When Fm-3m Al(111) on Fd-3m SrPd2(111) is calculated with r2SCAN+rVV10, the work of separation is 2.53 J/m², the shortest distance across is 2.48 Å and the contact potential is 1.14 eV. We ran r2SCAN+rVV10 on TiC(100)/α-W(100), fit 2 and found that its work of separation is 6.20 J/m², its shortest distance across is 2.03 Å and its contact potential is 0.393 eV. We ran r2SCAN+rVV10 on Fm-3m Au(100) on P-62m SrAs(10-10), fit 2 (remark: this method failed a lab check: work of separation) and found that its work of separation is 1.76 J/m². When FeCo(110)/Fe(110), fit 2 is calculated with r2SCAN+rVV10, the work of separation is 5.38 J/m², the shortest distance across is 2.42 Å and the contact potential is -0.0264 eV. We ran r2SCAN+rVV10 on Fm-3m Al(111) on Pmmn Cu3Ge(100) and found that its work of separation is 2.26 J/m², its shortest distance across is 2.44 Å and its contact potential is -0.715 eV. We ran r2SCAN+rVV10 on InAs(110)/cubic ZnS(110) and found that its work of separation is 0.384 J/m², its shortest distance across is 2.33 Å and its interface dipole is -0.214 eV. When Ir(100)/Li3NbO4(100) is calculated with r2SCAN+rVV10 (remark: this method failed a lab check: work of separation), the work of separation is 1.07 J/m². When Sr2PdO3(001)/Ge(111) is calculated with r2SCAN+rVV10, the work of separation is 1.03 J/m², the shortest distance across is 1.86 Å and the interface dipole is -2.49 eV. When Pm-3m LaZn(100) on Fm-3m Rh(100), fit 3 is calculated with r2SCAN+rVV10, the work of separation is 4.93 J/m², the shortest distance across is 2.50 Å and the contact potential is -1.04 eV. We ran r2SCAN+rVV10 on ZnGa2S4(100)/CuInS2(103) and found that its work of separation is 0.648 J/m², its shortest distance across is 2.21 Å and its interface dipole is 0.635 eV. When Ga2AsP(100) [zincblende (110)]/ScAl3N4(010) [wurtzite (11-20)] is calculated with r2SCAN+rVV10, the work of separation is 1.28 J/m², the shortest distance across is 1.78 Å and the interface dipole is 1.39 eV. When NdTe(100)/BeO(10-10) is calculated with r2SCAN+rVV10 (remark: this method failed a lab check: work of separation), the work of separation is 0.885 J/m². We ran r2SCAN+rVV10 on Sn(100)/TiSi2(001) [Cmcm], fit 2 and found that its work of separation is 1.32 J/m², its shortest distance across is 2.62 Å and its contact potential is -0.427 eV. We ran r2SCAN+rVV10 on Pm-3m CsCl(110) on P42/mnm SnO2(100) and found that its work of separation is 0.463 J/m², its shortest distance across is 2.56 Å and its interface dipole is -2.88 eV. We ran r2SCAN+rVV10 on LaSb(100)/SrTl(100) and found that its work of separation is 0.997 J/m², its shortest distance across is 2.91 Å and its contact potential is -0.156 eV. When FeRh(111)/hexagonal La(0001) is calculated with r2SCAN+rVV10, the work of separation is 3.80 J/m², the shortest distance across is 2.60 Å and the contact potential is 1.19 eV.